When the point defect Co_Cu in Cu₂GaTe₄Zn (space group I-42m) (1/8 substitution) is calculated with r2SCAN, the substitution energy E_sub is 0.12 eV.

We ran AM05 on Mo substituting for Cr in TiCr2 (space group Fd-3m) (1 in 16) and found that its substitution energy E_sub is 0.37 eV.